| Compound | System | Functional | Remark | Bond length d(N-C) [Å] | Bond length d(N-Sn) [Å] | Height above the topmost non-hydrogen atom of the adsorbate-free surface [Å] |
|---|---|---|---|---|---|---|
| amorphous SiO2 with 4.1 OH per nm² | N atom (in a molecule with no bond to the surface; bonded to 2 C and Sn; one of 3 alike) of intact adsorbed Sn(NMe2)4, coverage 0.69 per nm² | r2SCAN+rVV10 | one small patch, and a learned potential made the glass; the surface is metastable, as it has a lower form; at best metastable, as a reacted form is lower | 1.45 | 2.01 | 3.4 |